Simulation summary

dissociative attachment process e + SiCl(NH2) → Cl + Si(NH2)⁻ in the gas phase | PBE0-D3(BJ)//ωB97X-D3(BJ) (remark: not checked against measurements; a ground state's spin is unsure) | thermochemical threshold energy at 0 K 4.35 eV
SiOCH, modeled as methylated amorphous SiO2 with 2.8 Si-CH3 and 1.4 OH per nm², bis(cyclopentadienyl)ruthenium adsorbed on a full inhibitor layer of (dimethylamino)trimethylsilane (bound by SiMe3(NMe2) + H* → SiC3H9* + C2H7N; 0.7 per nm²), supercell area of 1.45 nm² | transition-state theory on r2SCAN+rVV10 (remark: not checked against measurements; one patch of a glass that a learned potential made; the slab may have a lower form; with estimated vibrations) | Arrhenius activation energy of molecular desorption (250 °C) 0.50 eV | log10 of the prefactor of molecular desorption in s⁻¹ (250 °C) 16.3 | log10 of the rate constant of molecular desorption in s⁻¹ (150 °C) 10.3 | log10 of the rate constant of molecular desorption in s⁻¹ (250 °C) 11.5 | log10 of the rate constant of molecular desorption in s⁻¹ (350 °C) 12.2
InGaZnO4 (amorphous), O atom (of a hydroxyl; neighbours Ga at 1.84 Å (which has 4 O), In at 2.12 Å (5 O); H at 1.042 Å; 1.04 Å from the defect) at interstitial H (charge +1; as a hydroxyl; nearest metals Ga at 2.3 Å, In at 2.7 Å, In at 2.8 Å, Ga at 2.8 Å and In at 3.0 Å) | DFT-r2SCAN (remark: not checked against measurements; a learned potential made the glass; without the cell's charged background, about 0.2 eV higher per unit of positive charge; with the core hole its sign may differ) | initial-state O 1s binding-energy shift (relative to its element's mean in the defect-free film) 0.70 eV | initial-state O 1s binding-energy shift (relative to the same atom without the defect) 1.19 eV
the gas-phase ion-pair formation e⁻ + HfCl3(OtBu) → HfCl3⁻ + OtBu⁺ (rearranged) + e⁻ | B2GP-PLYP-D3(BJ)//ωB97X-D3(BJ) (remark: not checked against measurements) | thermochemical threshold energy at 0 K 10.18 eV
4H-SiC, fluorine-boron pair (F_C–B_C), 4H polytype, charge +1, spin 1/2, on the quasi-cubic site of C and the quasi-cubic site of C, about C1 symmetry, nucleus: Si with 4 C at 1.87 to 1.90 Å, 3.12 Å from the atom with the most spin | r2SCAN on HSE06 geometries (remark: this charge is never the stable one; the isotropic part lacks core polarization) | isotropic ²⁹Si hyperfine coupling a -91.7 MHz | axial ²⁹Si hyperfine coupling b (A∥ = a + 2b) -1.13 MHz
YNi2Si2 (space group I4/mmm) | DFT-HSE06 (remark: not checked against measurements) | product ρλ of resistivity and mean free path (constant mean free path, along a) 12.0 ×10⁻¹⁶ Ω m² | product ρλ of resistivity and mean free path (constant mean free path, along c) 7.85 ×10⁻¹⁶ Ω m² | product ρλ of resistivity and mean free path (constant mean free path, averaged over directions) 10.2 ×10⁻¹⁶ Ω m²
β-Si3N4 (space group P63/m), tantalum interstitial, charge +2, spin 3/2, about S6 symmetry, nucleus: Si with 4 N at 1.72 to 1.74 Å, 4.55 Å from the atom with the most spin, mean of 6 alike | DFT-HSE06 (remark: the isotropic part lacks core polarization) | principal ²⁹Si hyperfine value (smallest in size) -0.15 MHz | principal ²⁹Si hyperfine value (middle in size) -0.42 MHz | principal ²⁹Si hyperfine value (largest in size) -0.63 MHz
Si adatom on fcc Rh(111), one per surface cell, in-plane cell area 100 Å² | PBEsol + Boltzmann transport (remark: the same calculation in r2SCAN missed its lab check) | diffuseness 1 - p of electron scattering (share of drift momentum lost, 0 if specular) 0.740 | added resistivity times thickness per surface of a thick film 3.86 μΩ cm nm | diffuse-scattering cross-section per defect 11.8 Å² | rise in resistivity times thickness over the clean surface's, scaled to one defect per nm² 0.61 μΩ cm nm
the gas-phase reaction BiH2(OEt) → BiH3 + MeCHO | transition-state theory on ωB97M(2)//PBE0-D3(BJ) (remark: not checked against measurements) | log10 of the high-pressure rate constant in s⁻¹ (200 °C) -9.7 | log10 of the high-pressure rate constant in s⁻¹ (300 °C) -5.7 | log10 of the high-pressure rate constant in s⁻¹ (400 °C) -2.8
pseudomorphic copper on silver (110) | r2SCAN+rVV10 (remark: this method missed its lab check on wetting; two layers have merged into one denser, buckled layer) | energy per atom to add monolayer 2 from the unstrained bulk metal 0.34 eV | energy per atom to add monolayer 3 from the unstrained bulk metal -0.02 eV
Si-terminated fluorite CoSi2(111) roughened by a compact island of about half a monolayer of its own atoms, cut with its top layer 0.77 Å above the next (Co) layer, 147 Å² surface cell | DFT-r2SCAN (remark: not checked against measurements) | fraction of reflected electrons that keep their in-plane wavevector 0.37 | fraction of electrons reflected into another band 0.60
bare W(110), tetrakis(dimethylamido)hafnium adsorbed on a full inhibitor layer of chlorotrimethylsilane (bound by SiMe3Cl → SiC3H9* + Cl*; 2.0 per nm²), less one molecule per cell,, 1.48 nm² cell | rev-vdW-DF2//r2SCAN+rVV10 (remark: not checked against measurements; the inhibitors move aside, over an unknown barrier) | molecular adsorption energy (negative if bound) -2.01 eV
single Sn-for-Co substitution 4.1 Å under the mixed Al–Co termination of CoAl(110) | rev-vdW-DF2 (remark: this method missed its lab check on pure metals) | substitution energy (Sn taken from solid α-Sn, Co returned to ferromagnetic solid Co) 3.98 eV
H-covered Si(001)-2×1, band of the Si-H stretch of SiH bonded to three Si (2 modes per cell) at the reacting site before the step BH3(g) + H* → BH2* + H2(g) (at a surface Si atom), 2.4 nm² cell | rev-vdW-DF2 | harmonic wavenumber (intensity-weighted mean) 2081 cm-1
a single H adatom on Cu(100) | transition-state theory on RPBE with r2SCAN+rVV10's prefactor (remark: the same calculation in r2SCAN+rVV10 missed its lab check on barriers) | rate per path of hopping in the easiest direction (25 °C) 5.8e+10 s⁻¹
gas-phase ligand exchange Rh(C2H4)2(acac) + BH3 → RhH(C2H4)2 + BH2OC(CH3)(CHC(CH3)(O)), acac: acetylacetonate | ωB97X-D3(BJ) | reaction entropy at 298 K and 1 bar 40.8 J/(mol K) | zero-point contribution to the reaction enthalpy 6.8 kJ/mol
gaseous AlF(NH2)2, name: diamidofluoroaluminium | PBE0-D3(BJ)//ωB97X-D3(BJ) | vertical ionization energy 9.43 eV
hydroxyl-terminated α-Al2O3(0001), 15.3 bridging OH per nm², reaction O-AlMe2* → O-Al(CH2)* + CH4 (hydrogen transfer between ligands; following O-H* + AlMe3 → O-AlMe2* + CH4; the grafted Al is bonded to one O and one OH of the surface), surface supercell of 1.37 nm² | RPBE//r2SCAN+rVV10 (remark: not checked against measurements; a lower path may exist) | activation barrier 2.90 eV | reverse barrier (from the adsorbed products) 1.22 eV
monoclinic HfO2 (space group P21/c), interstitial Rh, net spin 1 μB at charge +2 and 0 μB at charge +1 | DFT-HSE06 | transition level above valence band (+2/+1) 2.21 eV | transition level below conduction band (+2/+1) 3.51 eV
the gas-phase protolysis Ni(CH2CHCH2)Cp + N2H4 → Ni(NH2NH)Cp + CH3CHCH2 | ωB97M-V//ωB97X-D3(BJ) | Eckart tunneling factor at the highest transition state (100 °C) 4.8 | Eckart tunneling factor at the highest transition state (200 °C) 2.5 | Eckart tunneling factor at the highest transition state (300 °C) 1.8 | Eckart tunneling factor at the highest transition state (400 °C) 1.6
zircon-type HfSiO4, hydrogen-vacancy pair (H_i–V_Hf), lowest-energy configuration for each charge state | DFT-HSE06 (remark: not checked against measurements) | change in formation energy at a hydrostatic volume change of -1.5% (charge -3, Fermi level at the valence band top) 191 meV | change in formation energy at a hydrostatic volume change of +1.5% (charge -3, Fermi level at the valence band top) -235 meV | change in formation energy at -2% biaxial strain in the (001) plane (charge -3, Fermi level at the valence band top) 88 meV | change in formation energy at +2% biaxial strain in the (001) plane (charge -3, Fermi level at the valence band top) -356 meV | change in formation energy at -1% strain under uniaxial stress along [100] in the most favourable orientation (charge -3, Fermi level at the valence band top) 28 meV | change in formation energy at +1% strain under uniaxial stress along [100] in the most favourable orientation (charge -3, Fermi level at the valence band top) -80 meV
gaseous SnH2I2⁻, doublet, anion of: dihydridodiiodotin | ωB97X-D3(BJ) | Sn-H distance (center to ligand) 1.731 Å | Sn-I distance (center to ligand) 2.880 Å | H-Sn-H angle 104 degrees | smallest H-Sn-I angle 97 degrees | largest H-Sn-I angle 98 degrees | I-Sn-I angle 156 degrees
rock salt ZnO with Mg on 33.3% of the cation sites, stress-free, one quasi-random Zn32Mg16O48 cell | DFT (LDA) (remark: the same calculation in r2SCAN+rVV10 missed its lab check) | energy relative to the wurtzite phase 50.8 meV per formula unit
clean InP(110), reaction Zn(CH3)2(g) → ZnCH3* + CH3* (dissociative adsorption; ZnCH3 goes to the P atom and CH3 to the In atom) at two bonded surface atoms (bare In and bare P), 1.47 nm² cell | RPBE//r2SCAN+rVV10 (remark: not checked against measurements) | adsorption energy before reaction (negative if bound) 0.32 eV | reaction energy (from the separated reactants to the product) -0.36 eV